TPSSh predicts that YTeF [P6₃/mmc] (+3.6% uniaxial strain parallel to [112̄0]) has a computed band gap of 1.04 eV.
PBEsol+DMFT gives ZrFe2Sn [Fm-3m] a largest long-lived d-shell local moment in the paramagnetic state of 0.251 Bohr magnetons, a maximum equal-time d-shell moment of 1.717 Bohr magnetons and a quasiparticle mass enhancement factor m*/m_b of 1.629.
optB88-vdW gives TaMoN [P4/nmm] a computed band gap of 0.00 eV.
r2SCAN+D3(BJ) predicts that hcp krypton has a cell volume per atom of 46.2 Å³ per atom.
MACE-MPA-0 (machine-learned potential) gives IrSn [R3̄m] a Voigt–Reuss–Hill shear modulus of 36.43 GPa, a Hill Young's modulus E_H of 101.8 GPa, a total energy with respect to the P63/mmc structure of 300.2 meV per atom, a ν (Hill average) of 0.398, a v_L (polycrystal) of 3.874 km s⁻¹ and a transverse acoustic velocity v_T in polycrystalline form of 1.596 km s⁻¹.
PET-MAD-S 1.6 (machine-learned potential) gives HfTaZr [Imma] a lowest optical phonon frequency at Γ (imaginary shown as negative) of -33.19 cm^-1.
r2SCAN predicts that Mo₂Fe₃Ni₄ [C2/m] (remark: doubtful: it includes the strain energy of another functional's geometry) has a formation energy from the elements of 0.09 eV per atom.
AM05 predicts that Co₃Si [P6₃/mmc] (+1% uniaxial strain parallel to [0001]) has an electronic density of states near the Fermi level (within about 0.2 eV) of 1.153 states/eV per atom.